Simulation summary

Formula & Symmetry & Case & Theory & Result \\
\hline
Ta17C9N10 & C2/m & (80-1) surface & DFT (r2SCAN) & surface energy 1.52 J/m2 \\
NbSb2 & C2/m & - & DFT-PBEsol & bulk modulus 108 GPa \\
BaNi$_3$Co$_2$O$_{10}$ & #63 & no spin & r2SCAN+U+rVV10 & density 4.73 g/cm³ \\
NdThNi$_4$ & #191 & (10$\bar{1}$3) slab, no spin & DFT-PBEsol & work function 3.38 eV \\
cotunnite-type barium chloride & - & - & DFT (r2SCAN) & calculated band gap 5.57 eV \\
SnGeF$_6$ & #148 & - & DFT (r2SCAN) & volume 14.7 Å³/atom \\
Mg$_2$Zr$_3$N$_5$ & #65 & (100) slab & DFT (r2SCAN) & surface energy 1.36 J/m2 \\
BiInSe$_3$ & #160 & - & r2SCAN+rVV10 & volume 29.4 Å³/atom \\